DFT results

## SiSe2 (silicon diselenide) in No. 152
PBE results
calculated band gap: 1.49 eV
observed: SiSe2 (phase not stated): band gap 2.4 eV

## C1 N1 Nb1 W1 in No. 156, (11-20) surface plane, slab thickness = 7.4 Å
BLYP results
density of states within about 0.2 eV of the Fermi level: 0.572 states/eV per atom

## Ga1 Ge1 Sb1 Te4 in No. 160
rev-vdW-DF2 results
lattice constant a: 4.196 Å
lattice constant c: 39.79 Å
density: 6.359 g/cm³
mean distance to the nearest neighbour: 2.922 Å
mean spacing of the layers: 13.26 Å

## Ge1 Si3 Ti2 in No. 5, (100) surface plane, slab thickness = 4.2 Å
LDA results
work function: 4.47 eV

## PdPtGeSi in Pmn21, (100) surface, 3.6 Å film
PBEsol results
mean distance to the nearest neighbour: 2.412 Å
distance between the film's outermost nuclei: 2.885 Å
shortest distance between two atoms: 2.371 Å

## CrI2 (chromium diiodide) in No. 36, atomically thin sheet, 1 layer thick
r2SCAN+rVV10 results
ionization energy: 4.86 eV

## Al6 Co1 in No. 139
PBEsol results
formation energy: -0.18 eV/atom

## Mo1 Ni1, (110) surface slab, ~11 Å thick ({100} of the parent cubic lattice), outermost Ni replaced by Ag
PBEsol results
density of states within about 0.2 eV of the Fermi level: 0.788 states/eV per atom